Computed values

AM05 predicts that a neutral Mg vacancy (site 2 of 2) in Mg2SnSiN4 in P21 (32-atom cell) has a total magnetic moment per cell of 2 μB and a highest spin moment of any atom of 0.407 μB.

AM05 predicts that lutetium substituting for zirconium in baddeleyite (ZrO2) (25% Lu doping) has a total magnetic moment per cell of 0.986 μB and a highest spin moment of any atom of 0.230 μB.

r²SCAN+D3(BJ) predicts that a neutral arsenic monovacancy in TiBaAs2O8 in P-3 (36 atoms per supercell) has a total magnetic moment per cell of 1 μB and a highest spin moment of any atom of 0.330 μB.

PBEsol gives rhodium substituting for silver in delafossite AlAgO2 in R-3m (substituted fraction x = 1/7) (remark: doubtful) a total magnetic moment per cell of 0.125 μB and a highest spin moment of any atom of 0.106 μB.

r²SCAN+D4 predicts that a neutral gallium monovacancy (next to 3 P and 1 S) in Ga3In2P3S3 in Pm (33 atoms per supercell) (remark: doubtful) has a total magnetic moment per cell of 0.333 μB and a highest spin moment of any atom of 0.148 μB.

PBEsol predicts that neutral antisite gallium on the selenium sublattice in a sheet of GaSe (gallium selenide) (36 atoms per supercell) has a total magnetic moment per cell of 1 μB and a highest spin moment of any atom of 0.121 μB.

rVV10 predicts that oxygen substituting for fluorine (site 3 of 3) in VB2F8 in C2/m (3.12% O doping) has a total magnetic moment per cell of 11 μB and a highest spin moment of any atom of 2.406 μB.

r2SCAN gives manganese substituting for aluminum in orthorhombic perovskite AlScO3 (substituted fraction x = 1/8) a total magnetic moment per cell of 4 μB and a highest spin moment of any atom of 3.371 μB.

r2SCAN gives a neutral K vacancy (site 1 of 2) in K2SrThS4 in P2/m (48-atom cell) (remark: doubtful) a total magnetic moment per cell of 0.443 μB and a highest spin moment of any atom of 0.111 μB.

r2SCAN gives sulfur substituting for chlorine in CsICl6 in R-3m (substituted fraction x = 1/24) a total magnetic moment per cell of 1 μB and a highest spin moment of any atom of 0.717 μB.

SOGGA11 predicts that a neutral sodium monovacancy (site 2 of 2) in Na2ScCrSe4 (sodium scandium chromium selenide) in P2/m (32 atoms per supercell) (remark: doubtful: the moment doesn't fit the electron count, so bands are partly filled on this k-mesh) has a total magnetic moment per cell of 11.28 μB and a highest spin moment of any atom of 2.867 μB.

r²SCAN0 gives a neutral germanium vacancy (site 1 of 2) in Ge in P4_2/mnm (48 atoms per supercell) (remark: doubtful: the k-mesh, or the interpolation on it, may be too coarse) a total magnetic moment per cell of 0.000 μB and a highest spin moment of any atom of 0.000 μB.

MGGAC predicts that neutral interstitial hydrogen in NiSrTeO6 in P312 (27 atoms per supercell) has a total magnetic moment per cell of 0.979 μB and a highest spin moment of any atom of 0.907 μB.

r2SCAN predicts that N substituting for O (site 3 of 4) in Mg5ZnO6 in Pmmm (1 in 24) has a total magnetic moment per cell of 1 μB and a highest spin moment of any atom of 0.371 μB.

LDA predicts that a neutral tungsten monovacancy (next to 3 S and 3 Se) in W2SSeTe2 in P3m1 (24 atoms per supercell) has a total magnetic moment per cell of 0.000 μB and a highest spin moment of any atom of 0.000 μB.

r2SCAN gives a neutral indium monovacancy in InAl3P4 (indium aluminum phosphide) in Pc (32 atoms per supercell) (remark: doubtful: the cell, or its vacuum, may be too small for this result) a total magnetic moment per cell of 1 μB and a highest spin moment of any atom of 0.395 μB.

mBJ gives a neutral zirconium monovacancy in HfZrO4 (hafnium zirconium oxide) in I4_1/a (24 atoms per supercell) a total magnetic moment per cell of 4 μB and a highest spin moment of any atom of 0.772 μB.

r2SCAN gives neutral antisite scandium on the rhodium sublattice in intermetallic ScRhZn4 in F-43m (24 atoms per supercell) (remark: doubtful) a total magnetic moment per cell of 0.370 μB and a highest spin moment of any atom of 0.118 μB.

r²SCAN+D3(BJ) predicts that fluorine substituting for oxygen (6-fold site) in Li3BiO4 (lithium bismuth oxide) in P2/c (4.17% F doping) has a total magnetic moment per cell of 1 μB and a highest spin moment of any atom of 0.232 μB.

OFR2 predicts that Pu substituting for U in UH2O4 in Cmce (1 in 8) has a total magnetic moment per cell of 2 μB and a highest spin moment of any atom of 2.151 μB.

PBEsol gives bismuth substituting for lead in NaPbIrH6 (sodium lead iridium hydride) in F-43m (substituted fraction x = 1/4) (remark: doubtful) a total magnetic moment per cell of 0.332 μB and a highest spin moment of any atom of 0.028 μB.

PBEsol gives a neutral phosphorus interstitial in NaK3P2O6F2 in P-3m1 (42 atoms per supercell) a total magnetic moment per cell of 1 μB and a highest spin moment of any atom of 0.098 μB.

PBEsol gives chlorine substituting for oxygen (site 1 of 3) in Pb2NaO6I in P2_1/c (substituted fraction x = 1/24) a total magnetic moment per cell of 1 μB and a highest spin moment of any atom of 0.158 μB.

B3PW91 predicts that antimony substituting for silicon in Si2SSe3 in Cm (12.5% Sb doping) (remark: doubtful: the k-mesh, or the interpolation on it, may be too coarse) has a total magnetic moment per cell of 0.000 μB and a highest spin moment of any atom of 0.000 μB.